| crystal | symmetry | functional | formation energy per atom [eV per atom] |
|---|---|---|---|
| ZrTlCsCl6 | P-31c | r2SCAN+rVV10 | -2.03 |